Simulation summary

Task: estimate the DFT (PBEsol) result for ordered Sc₀.₈Ga₀.₂N in No. 166.
Answer: lowest optical-branch frequency at the BZ center (negative for an imaginary mode) 100.7 cm-1

Q: What does DFT (PBEsol) give for titanium disilicide (TiSi₂) in No. 71?
A: The lowest optical-branch frequency at the BZ center (negative for an imaginary mode) is 222.1 cm-1.

Task: estimate the DFT (PBE) result for Cs2IBr in Fm-3m (-0.8% biaxial strain in the (001) plane).
Answer: lowest optical-branch frequency at the BZ center (negative for an imaginary mode) 47.11 cm-1

Task: estimate the DFT (PBE) result for Mg₂ZnO₃ in No. 164 (+2% [0001] uniaxial strain, lateral dimensions fixed).
Answer: lowest optical-branch frequency at the BZ center (negative for an imaginary mode) 118.2 cm-1

Q: What does DFT (PBEsol) give for SrPbSn₂O₆ in No. 25?
A: The lowest optical-branch frequency at the BZ center (negative for an imaginary mode) is 48.70 cm-1.

Q: What does DFT (LDA) give for Hg₃S₂Se in No. 164?
A: The lowest optical-branch frequency at the BZ center (negative for an imaginary mode) is -84.03 cm-1.

Task: estimate the PET-OMat-S (machine-learned potential) result for Te₂MoO₉ in No. 123.
Answer: lowest optical-branch frequency at the BZ center (negative for an imaginary mode) -326.8 cm-1

Q: What does MACE-MPA-0 (machine-learned potential) give for La2PbSnO6 in R-3?
A: The lowest optical-branch frequency at the BZ center (negative for an imaginary mode) is 66.60 cm-1.

Q: What does DFT (r2SCAN) give for AlGa3N4 in P3m1 (-2.25% uniaxial strain along [11-20])?
A: The lowest optical-branch frequency at the BZ center (negative for an imaginary mode) is 108.6 cm-1.

Task: estimate the SevenNet-l3i5 (machine-learned potential) result for ordered Sn₀.₅Si₀.₅C in No. 156.
Answer: lowest optical-branch frequency at the BZ center (negative for an imaginary mode) 86.95 cm-1

Q: What does MACE-MPA-0 (machine-learned potential) give for VHfCN in P4/mmm?
A: The lowest optical-branch frequency at the BZ center (negative for an imaginary mode) is 99.41 cm-1.

Q: What does MACE-MPA-0 (machine-learned potential) give for Zr3GeO8 in Pmm2?
A: The lowest optical-branch frequency at the BZ center (negative for an imaginary mode) is 80.92 cm-1.

Task: estimate the PET-OMat-S (machine-learned potential) result for NiIn2 in P-3m1.
Answer: lowest optical-branch frequency at the BZ center (negative for an imaginary mode) 55.94 cm-1

Q: What does DFT (PBE) give for NbAl₅ in No. 182?
A: The lowest optical-branch frequency at the BZ center (negative for an imaginary mode) is 119.6 cm-1.

Q: What does DFT (PBEsol) give for ordered Li₃OCl₀.₅Br₀.₅ in No. 123 ((001) plane strained biaxially by +1%)?
A: The lowest optical-branch frequency at the BZ center (negative for an imaginary mode) is 108.4 cm-1.

Q: What does DFT (PBEsol) give for ordered Cd₀.₅Hg₀.₅S in No. 115?
A: The lowest optical-branch frequency at the BZ center (negative for an imaginary mode) is 34.00 cm-1.